Simulation summary

- wurtzite AlN (space group P63mc), Ag on Al's site, charge -1, spin 1/2, about C3v symmetry, nucleus: Al with 4 N at 1.89 to 1.91 Å, 7.09 Å from the atom with the most spin: r²SCAN on HSE06 geometries (remark: the isotropic part lacks core polarization) a<sub>iso</sub>(²⁷Al) 8.53 MHz, ²⁷Al dipolar hyperfine coupling b (A<sub>∥</sub> = a<sub>iso</sub> + 2b) 1.15 MHz